Computed values

According to ωB97M-V//ωB97X-D3(BJ), the gas-phase ion-pair formation e⁻ + B(PH3) → B⁻ + PH3⁺ + e⁻ (remark: not checked against measurements; a ground state's spin is unsure) has a thermochemical threshold energy at 0 K of 9.91 eV. According to PBE0-D3(BJ)//ωB97X-D3(BJ), the gas-phase reaction e + GaBr2I → GaBrI + Br⁺ + 2e (remark: not checked against measurements) has a thermochemical threshold energy at 0 K of 15.16 eV. According to PBE0-D3(BJ)//ωB97X-D3(BJ), the gas-phase dissociative ionization e⁻ + MoCl5(SMe) → MoCl4(SMe)⁺ (rearranged) + Cl + 2 e⁻ (remark: not checked against measurements) has a thermochemical threshold energy at 0 K of 9.74 eV. According to ωB97M-V//ωB97X-D3(BJ), the gas-phase dissociative electron attachment e⁻ + AlCl2(NHMe) → AlCl(NHMe)⁻ + Cl (remark: not checked against measurements) has a thermochemical threshold energy at 0 K of 3.37 eV. At the r2SCAN-D4//ωB97X-D3(BJ) level, the gas-phase dissociative ionization e⁻ + Mo(iPrCp)2H2 → Mo(iPrCp)H2⁺ (rearranged) + iPrCp + 2 e⁻ (remark: not checked against measurements) shows a thermochemical threshold energy at 0 K of 11.15 eV. According to r2SCAN-D4//ωB97X-D3(BJ), the gas-phase dissociative electron attachment e⁻ + IrO2Cl2 → IrOCl2 + O⁻ (remark: not checked against measurements) has a thermochemical threshold energy at 0 K of 2.15 eV. At the PBE0-D3(BJ)//ωB97X-D3(BJ) level, the gas-phase reaction e + Pd(PF3)3 → PF3⁺ + Pd(PF3)2 + 2e (remark: not checked against measurements) shows a thermochemical threshold energy at 0 K of 12.24 eV. According to B2GP-PLYP-D3(BJ)//ωB97X-D3(BJ), the gas-phase dissociative ionization e⁻ + SiMe3(Me-amd) → SiMe3 + Me-amd⁺ (rearranged) + 2 e⁻ (Me-amd: N,N'-dimethylacetamidinato) (remark: not checked against measurements) has a thermochemical threshold energy at 0 K of 12.28 eV. At the ωB97M-V//ωB97X-D3(BJ) level, the gas-phase reaction e + Ru(C4H6)(CO) → CO⁺ + Ru(C4H6) + 2e (ligand: butadiene) (remark: not checked against measurements) shows a thermochemical threshold energy at 0 K of 16.28 eV. According to B2GP-PLYP-D3(BJ)//ωB97X-D3(BJ), the gas-phase electron-impact dissociative ionization e + Si2HCl5 → Si(SiCl3)Cl2⁺ + H + 2e (parent molecule: pentachlorodisilane) (remark: not checked against measurements) has a thermochemical threshold energy at 0 K of 11.16 eV. At the ωB97M-V//ωB97X-D3(BJ) level, dissociative ionization of gaseous HfCl3(OAc) to HfCl3⁺ + OAc + 2e⁻ by electron impact (remark: not checked against measurements) shows a thermochemical threshold energy at 0 K of 13.54 eV. According to CCSD(T)//ωB97X-D3(BJ), the gas-phase dissociative ionization e⁻ + SnH(OMe) → Sn(OMe) + H⁺ + 2 e⁻ (remark: not checked against measurements) has a thermochemical threshold energy at 0 K of 16.28 eV. At the PBE0-D3(BJ)//ωB97X-D3(BJ) level, electron attachment to an isolated CF3SF5 molecule with dissociation into neutral SF5 and the CF3⁻ anion (parent molecule: trifluoromethylsulfur pentafluoride) (remark: not checked against measurements) shows a thermochemical threshold energy at 0 K of 1.03 eV. According to PBE0-D3(BJ)//ωB97X-D3(BJ), the inelastic electron–InOCl collision yielding the anion Cl⁻ and an InO⁺ cation made of loosely bound fragments in the gas phase (remark: not checked against measurements) has a thermochemical threshold energy at 0 K of 8.50 eV. According to r2SCAN-D4//ωB97X-D3(BJ), electron-impact ion-pair formation from gas-phase IrFCl2 giving IrFCl⁺ and Cl⁻ (remark: not checked against measurements) has a thermochemical threshold energy at 0 K of 9.17 eV. According to r2SCAN-D4//ωB97X-D3(BJ), the gas-phase dissociative ionization e⁻ + GaH3(SMe2) → GaH3⁺ (as loosely held pieces) + Me2S + 2 e⁻ (remark: not checked against measurements) has a thermochemical threshold energy at 0 K of 10.99 eV. According to B2GP-PLYP-D3(BJ)//ωB97X-D3(BJ), electron-impact ion-pair formation from gas-phase WSCl giving WS⁺ and Cl⁻ (remark: not checked against measurements; spin-contaminated) has a thermochemical threshold energy at 0 K of 8.70 eV. At the B2GP-PLYP-D3(BJ)//ωB97X-D3(BJ) level, the gas-phase dissociative ionization e⁻ + MoO2Cl2(OMe2) → MoO2Cl2⁺ + Me2O + 2 e⁻ (remark: not checked against measurements) shows a thermochemical threshold energy at 0 K of 12.50 eV. According to B2GP-PLYP-D3(BJ)//ωB97X-D3(BJ), the gas-phase dissociative electron attachment e⁻ + W(vinyl)F5 → WF5 + C2H3⁻ (remark: not checked against measurements) has a thermochemical threshold energy at 0 K of 1.90 eV. At the ωB97M-V//ωB97X-D3(BJ) level, the reaction Cr(OH)2(g) + e⁻ → Cr(OH)⁻(g) + OH(g) (remark: not checked against measurements) shows a thermochemical threshold energy at 0 K of 3.35 eV. At the r2SCAN-D4//ωB97X-D3(BJ) level, the gas-phase dissociative electron attachment e⁻ + SiCl2BrI → SiCl2I⁻ + Br (remark: not checked against measurements) shows a thermochemical threshold energy at 0 K of 0.84 eV. At the ωB97M-V//ωB97X-D3(BJ) level, the gas-phase dissociative ionization e⁻ + BF3(NCMe) → BF2(NCMe)⁺ + F + 2 e⁻ (NCMe: acetonitrile) (remark: not checked against measurements) shows a thermochemical threshold energy at 0 K of 12.25 eV. According to r2SCAN-D4//ωB97X-D3(BJ), the gas-phase dissociative ionization e⁻ + SiMe2Cl2 → SiMe2Cl⁺ + Cl + 2 e⁻ (remark: not checked against measurements) has a thermochemical threshold energy at 0 K of 11.63 eV. According to B2GP-PLYP-D3(BJ)//ωB97X-D3(BJ), electron-induced ion-pair dissociation of gaseous N2H2 into NH⁺ and NH⁻ (parent molecule: diazene) (remark: not checked against measurements; a ground state's spin is unsure) has a thermochemical threshold energy at 0 K of 18.32 eV.